Computed values

Compound  Space group  System  Theory  Remark  Result
Au8Cr  No. 139  Pd at the Au position (next to 10 Au and 2 Cr), sublattice concentration 1/24  MS-PBEl  -  average DOS within approximately ±0.4 eV of the Fermi level 0.380 states/eV per atom; near-EF spin polarization 18.67 %; maximum site-projected spin moment 3.835 μB
ZnSr  -  (001)-oriented film, ~12 Å thick  r2SCAN  -  average DOS within approximately ±0.2 eV of the Fermi level 0.836 states/eV per atom
Fe2O3  No. 167  F at the O position, 16.7% F substitution  LDA  doubtful: the cells may be in different spin or electronic states, so their differences needn't come from the stated change  total spin moment per cell 16.32 μB
GaMoO3  No. 15  (110)-oriented surface, 13.4-Å-thick slab  r2SCAN+rVV10  not the ground state  net magnetization 0.40 μB/atom
ScKSe2  No. 166  neutral native Se interstitial, supercell size: 28 atoms, reference: pure elements  r2SCAN+rVV10  -  formation energy 1.99 eV
Nb8TaTi2  -  (001)-oriented film, film thickness ~12 Å, plane indexed on the ordered lattice, Zr replacing the outermost Nb atoms  r2SCAN  -  vacuum work function 3.26 eV
MgBe2Te3  Cc  B substituting for Be (site 1 of 2), 1 in 12  r2SCAN  -  length of lattice vector a 7.223 Å; cell parameter along the b axis 12.65 Å; c-axis length 7.185 Å; average distance from the impurity site to the 4 nearest atoms 2.434 Å; relative change in volume per atom -0.321 %
FeCoPt2  I4/mmm  (100) surface, 3.8 Å film  HSE06  -  calculated energy gap 0.00 eV
Hf2S2SeTe  No. 6  -  PET-OMat-S+D3(BJ) (machine-learned potential)  -  E_f -1.38 eV/atom
Ta4AuC3  P63/mmc  -  r2SCAN  -  average DOS within approximately ±0.4 eV of the Fermi level 0.375 states/eV per atom
Pd5Pt2Fe2  No. 12  (100)-oriented surface, 8.2-Å-thick slab  r2SCAN  doubtful: it includes the strain energy of another functional's geometry  γ_surf 1.92 J/m²
ZnCd3Se2Te2  No. 6  -  r2SCAN  -  length of lattice vector a 7.241 Å; cell parameter along the b axis 4.403 Å; c-axis length 7.596 Å
CuPt5W4  No. 123  -  PBEsol  -  bulk modulus B 295 GPa
Zn2Ir3Fe  No. 65  (010)-oriented surface, 19.0-Å-thick slab  PBEsol  -  net magnetization 0.63 μB/atom
AlCrTaC  -  (10-10)-oriented film, film thickness ~8 Å, plane indexed on the ordered lattice, Zr replacing the outermost Al atoms  r2SCAN  -  calculated energy gap 0.00 eV
PdMg3  No. 185  neutral vacant Pd site, 24-atom simulation cell  r2SCAN  -  average DOS within approximately ±0.4 eV of the Fermi level 0.403 states/eV per atom